Computed values

Compound & Space group & Case & Method & Resistivity at 300 K [μΩ cm] \\
\hline
RhPt & P4/nmm, no. 129 & - & DFT-PBEsol & 7.5 \\
Zr3NbAl2C2 & P3m1 & - & DFT (r2SCAN) & 38.1 \\
Pt2NiZn & Cmmm, no. 65 & - & DFT-PBEsol & 9.1 \\
ordered Sr0.5Ca0.5Cd & Fm-3m, no. 225 & in the SrCaAg2 lattice & DFT (r2SCAN) & 15.5 \\
Ba2NiCu & R3m, no. 160 & - & DFT-PBEsol & 49.8 \\
Mo2W5 & R-3m, no. 166 & in the Ti2W5 lattice & DFT (r2SCAN) & 5.8 \\
RhAl5 & P4/mmm, no. 123 & - & DFT (r2SCAN) & 7.9 \\
D019 yttrium trialuminide & P63/mmc, no. 194 & - & DFT-PBEsol & 17.9 \\
ordered TiTa0.5Nb0.5C2 & P2/m, no. 10 & - & DFT (r2SCAN) & 17.8 \\
MgTa2C & R-3m & - & DFT-PBEsol & 37.4 \\
SrPdCuGe2 & I-4m2, no. 119 & - & DFT-PBEsol & 24.0 \\
MgGe2 & R-3m & - & DFT-PBEsol & 36.7 \\
Hf2Zr2N3 & I4/mmm, no. 139 & in the Hf2Nb2N3 lattice & DFT-PBEsol & 27.5 \\
ordered W0.5Mo0.5Pt & P4/mmm, no. 123 & - & DFT (r2SCAN) & 26.2 \\
MgNi2Al & P4/mmm & - & DFT (r2SCAN) & 6.7 \\
In2GaNSb2 & P3m1 & +1.5% biaxial strain in the (11-20) plane & DFT-PBEsol & 114.2 \\